First-principles data

tetragonal FeCoPt₆ (No. 123) by r2SCAN => n(Fe 3d) per atom summed over filled states 6.4, normalized first moment of the occupied Fe 3d projected density of states about EF -4.06 eV, n(Co 3d) per atom summed over filled states 7.5, normalized first moment of the occupied Co 3d projected density of states about EF -2.84 eV, n(Pt 5d) per atom summed over filled states 9.0, normalized first moment of the occupied Pt 5d projected density of states about EF -3.63 eV
hexagonal Ti₅In (No. 189) by r2SCAN => paramagnetic Curie temperature θp 92 K
orthorhombic Ag₂GeTe₂S (No. 36) by GW (G0W0 from HSE06) => computed energy band gap 0.99 eV
CuCr2O6 (P-1) by r2SCAN => paramagnetic Curie temperature θp -119 K
orthorhombic Mn₃Fe (No. 65) by r2SCAN with spin–orbit coupling => orbital moment per Fe atom (M ∥ c) 0.048 μB, m_orb(Fe) for M ∥ a 0.046 μB
tetragonal Zr₅Pt (No. 123) by r2SCAN => interstitial electron count per f.u. 0.20
BaPtZn4 (Pmma) by r2SCAN => zz component of the Pt electric-field-gradient tensor in its principal axis system -15.2 ×10²¹ V/m², asymmetry parameter of the electric field gradient at Pt 0.87
orthorhombic MnFe₂Al₃ (No. 47) by r2SCAN => shear modulus μ 74.3 GPa, modulus of elasticity 186 GPa, Poisson's ratio 0.25, K 125 GPa, universal anisotropy index A^U 2.2
14H-SiC (P3m1), holes by HSE06 with spin–orbit coupling => thermoelectric power at 600 K and a carrier density of 1e+18 cm⁻³ 691 uV/K, thermoelectric power at 600 K and a carrier density of 1e+19 cm⁻³ 493 uV/K, thermoelectric power at 600 K and a carrier density of 1e+20 cm⁻³ 297 uV/K, thermoelectric power at 600 K and a carrier density of 1e+21 cm⁻³ 127 uV/K
tetragonal TaNi₂Au (No. 119) by r2SCAN => zz component of the Ta electric-field-gradient tensor in its principal axis system 7.69 ×10²¹ V/m², absolute value of the nuclear quadrupole coupling constant of tantalum 589 MHz, highest pure quadrupole resonance frequency of tantalum 126 MHz, zz component of the Au electric-field-gradient tensor in its principal axis system -8.74 ×10²¹ V/m², asymmetry parameter of the electric field gradient at Au 0.00
trigonal MnHfBr₆ (No. 163) by r2SCAN with spin–orbit coupling => anisotropy constant K -0.0033 MJ/m³, magneto-crystalline anisotropy energy E_MCA -0.0049 meV per magnetic atom
rhombohedral FrRb₂Au₃Sb₂ (No. 166), 197Au Mössbauer spectroscopy by r2SCAN+rVV10 => nuclear quadrupole splitting of Au -4.75 mm/s, zz component of the Au electric-field-gradient tensor in its principal axis system -44.7 ×10²¹ V/m², asymmetry parameter of the electric field gradient at Au 0.12